Calculated properties

formula	space group	functional	remark	result
PbBAsO₅	P3₁	DFT-r2SCAN	signs depend on the cell's orientation	e11 component of the piezoelectric stress tensor 0.15 C m⁻²; e14 component of the piezoelectric stress tensor 0.11 C m⁻²; e15 component of the piezoelectric stress tensor 0.01 C m⁻²; e22 component of the piezoelectric stress tensor 0.05 C m⁻²; e31 component of the piezoelectric stress tensor -0.08 C m⁻²; e33 component of the piezoelectric stress tensor -0.30 C m⁻²
Cu₃TaTe₂S₂	Cmm2	DFT-r2SCAN	signs depend on the cell's orientation	e15 component of the piezoelectric stress tensor 0.09 C m⁻²; e24 component of the piezoelectric stress tensor -0.16 C m⁻²; e31 component of the piezoelectric stress tensor -0.02 C m⁻²; e32 component of the piezoelectric stress tensor -0.17 C m⁻²; e33 component of the piezoelectric stress tensor -0.02 C m⁻²
GaPOS₃	P1	DFT-r2SCAN	signs depend on the cell's orientation	e21 component of the piezoelectric stress tensor -0.07 C m⁻²; e22 component of the piezoelectric stress tensor 0.03 C m⁻²; e23 component of the piezoelectric stress tensor 0.03 C m⁻²; e24 component of the piezoelectric stress tensor -0.05 C m⁻²; e25 component of the piezoelectric stress tensor 0.04 C m⁻²; e26 component of the piezoelectric stress tensor 0.03 C m⁻²
Y₅AgS₈	I4̄	DFT-r2SCAN	signs depend on the cell's orientation	e14 component of the piezoelectric stress tensor -0.46 C m⁻²; e15 component of the piezoelectric stress tensor 0.15 C m⁻²; e31 component of the piezoelectric stress tensor -0.05 C m⁻²; e36 component of the piezoelectric stress tensor -0.47 C m⁻²
Zr2Ru3Sb2	R3m	DFT-r2SCAN	signs depend on the cell's orientation	e15 component of the piezoelectric stress tensor 0.20 C m⁻²; e22 component of the piezoelectric stress tensor 0.31 C m⁻²; e31 component of the piezoelectric stress tensor -0.08 C m⁻²; e33 component of the piezoelectric stress tensor -0.03 C m⁻²
Cu2CdGeTeS3	Cm	DFT-r2SCAN	signs depend on the cell's orientation	e11 component of the piezoelectric stress tensor 0.01 C m⁻²; e12 component of the piezoelectric stress tensor -0.02 C m⁻²; e13 component of the piezoelectric stress tensor -0.07 C m⁻²; e15 component of the piezoelectric stress tensor 0.20 C m⁻²; e24 component of the piezoelectric stress tensor -0.13 C m⁻²; e26 component of the piezoelectric stress tensor -0.03 C m⁻²
La3Ga5ZrO14	P321	DFT-r2SCAN	signs depend on the cell's orientation	e11 component of the piezoelectric stress tensor -0.22 C m⁻²; e14 component of the piezoelectric stress tensor 0.19 C m⁻²
Zn4B6O12Se	I-43m	DFT-r2SCAN	signs depend on the cell's orientation	e14 component of the piezoelectric stress tensor -0.04 C m⁻²
RhSF	P3m1	r2SCAN+rVV10 and r2SCAN	signs depend on the cell's orientation	e15 component of the piezoelectric stress tensor 0.11 C m⁻²; e22 component of the piezoelectric stress tensor 0.09 C m⁻²; e31 component of the piezoelectric stress tensor -0.58 C m⁻²; e33 component of the piezoelectric stress tensor -0.28 C m⁻²
BaMg₃(CO₃)₄	R32	DFT-r2SCAN	signs depend on the cell's orientation	e11 component of the piezoelectric stress tensor 0.37 C m⁻²; e14 component of the piezoelectric stress tensor -0.18 C m⁻²
ordered AgGaSe₁.₅S₀.₅	C2	DFT-r2SCAN	signs depend on the cell's orientation	e14 component of the piezoelectric stress tensor -0.08 C m⁻²; e16 component of the piezoelectric stress tensor -0.15 C m⁻²; e21 component of the piezoelectric stress tensor -0.09 C m⁻²; e22 component of the piezoelectric stress tensor 0.07 C m⁻²; e23 component of the piezoelectric stress tensor 0.46 C m⁻²; e25 component of the piezoelectric stress tensor 0.14 C m⁻²
Zn₃ScAlO₆	R3m	DFT-r2SCAN	signs depend on the cell's orientation	e15 component of the piezoelectric stress tensor -0.14 C m⁻²; e22 component of the piezoelectric stress tensor 0.11 C m⁻²; e31 component of the piezoelectric stress tensor -0.13 C m⁻²; e33 component of the piezoelectric stress tensor 0.29 C m⁻²
Sr₄LaMn₅O₁₃	Pm	r2SCAN+U and HSE06	signs depend on the cell's orientation	e11 component of the piezoelectric stress tensor 0.08 C m⁻²; e12 component of the piezoelectric stress tensor -0.07 C m⁻²; e13 component of the piezoelectric stress tensor 0.12 C m⁻²; e15 component of the piezoelectric stress tensor 0.01 C m⁻²; e24 component of the piezoelectric stress tensor 0.07 C m⁻²; e26 component of the piezoelectric stress tensor -0.02 C m⁻²
Bi₂CoAlO₆	R3	r2SCAN+U	signs depend on the cell's orientation	e11 component of the piezoelectric stress tensor 0.05 C m⁻²; e14 component of the piezoelectric stress tensor -0.17 C m⁻²; e15 component of the piezoelectric stress tensor 3.32 C m⁻²; e22 component of the piezoelectric stress tensor 1.23 C m⁻²; e31 component of the piezoelectric stress tensor 1.94 C m⁻²; e33 component of the piezoelectric stress tensor 4.28 C m⁻²
SrGeN₂	I4̄2d	DFT-r2SCAN	signs depend on the cell's orientation	e14 component of the piezoelectric stress tensor 0.48 C m⁻²; e36 component of the piezoelectric stress tensor 2.01 C m⁻²
C7H14O2Cl2	P1	r2SCAN+rVV10 and r2SCAN	signs depend on the cell's orientation	e21 component of the piezoelectric stress tensor -0.07 C m⁻²; e22 component of the piezoelectric stress tensor -0.08 C m⁻²; e23 component of the piezoelectric stress tensor -0.04 C m⁻²; e24 component of the piezoelectric stress tensor 0.00 C m⁻²; e25 component of the piezoelectric stress tensor 0.00 C m⁻²; e26 component of the piezoelectric stress tensor 0.01 C m⁻²
stillwellite-type PrGeBO₅	P3₁	DFT-r2SCAN	signs depend on the cell's orientation	e11 component of the piezoelectric stress tensor 0.27 C m⁻²; e14 component of the piezoelectric stress tensor 0.12 C m⁻²; e15 component of the piezoelectric stress tensor -0.02 C m⁻²; e22 component of the piezoelectric stress tensor 0.03 C m⁻²; e31 component of the piezoelectric stress tensor 0.14 C m⁻²; e33 component of the piezoelectric stress tensor -0.05 C m⁻²
Au3AsS3	R3c	DFT-r2SCAN	signs depend on the cell's orientation	e15 component of the piezoelectric stress tensor -0.13 C m⁻²; e22 component of the piezoelectric stress tensor -0.02 C m⁻²; e31 component of the piezoelectric stress tensor -0.16 C m⁻²; e33 component of the piezoelectric stress tensor -0.39 C m⁻²
RbV₅S₈	Cm	r2SCAN+U and HSE06	signs depend on the cell's orientation	e31 component of the piezoelectric stress tensor 0.14 C m⁻²; e32 component of the piezoelectric stress tensor 0.00 C m⁻²; e33 component of the piezoelectric stress tensor -0.02 C m⁻²; e34 component of the piezoelectric stress tensor -0.04 C m⁻²; e35 component of the piezoelectric stress tensor 0.13 C m⁻²; e36 component of the piezoelectric stress tensor 0.13 C m⁻²
AgMnInTe3	Cm	r2SCAN+rVV10 and PBEsol+U	signs depend on the cell's orientation	e31 component of the piezoelectric stress tensor 0.08 C m⁻²; e32 component of the piezoelectric stress tensor -0.06 C m⁻²; e33 component of the piezoelectric stress tensor 0.01 C m⁻²; e35 component of the piezoelectric stress tensor 0.00 C m⁻²
Ca2AlVO5	Cm	r2SCAN+U and HSE06	signs depend on the cell's orientation	e11 component of the piezoelectric stress tensor -0.16 C m⁻²; e12 component of the piezoelectric stress tensor -0.53 C m⁻²; e13 component of the piezoelectric stress tensor 0.10 C m⁻²; e15 component of the piezoelectric stress tensor -0.29 C m⁻²; e24 component of the piezoelectric stress tensor 0.22 C m⁻²; e26 component of the piezoelectric stress tensor -0.22 C m⁻²
Mg3Fe3(PO4)4	P1	r2SCAN+U and HSE06	signs depend on the cell's orientation	e31 component of the piezoelectric stress tensor 0.00 C m⁻²; e32 component of the piezoelectric stress tensor -0.01 C m⁻²; e33 component of the piezoelectric stress tensor -0.02 C m⁻²; e34 component of the piezoelectric stress tensor 0.00 C m⁻²; e35 component of the piezoelectric stress tensor 0.01 C m⁻²; e36 component of the piezoelectric stress tensor 0.00 C m⁻²
half-Heusler ScPdSb	F-43m	DFT-r2SCAN	signs depend on the cell's orientation	e14 component of the piezoelectric stress tensor 0.15 C m⁻²
AgB₄O₆F	C2	DFT-r2SCAN	signs depend on the cell's orientation	e34 component of the piezoelectric stress tensor -0.01 C m⁻²; e36 component of the piezoelectric stress tensor 0.09 C m⁻²